{"compound": "V-Mo compound V5Mo7", "space_group": "C2/m", "system": "(100) face, film thickness 19.4 Å", "method": "hybrid DFT (HSE06)", "electronic DOS in a window of about ±0.2 eV centered on the Fermi energy [states/eV per atom]": 0.562}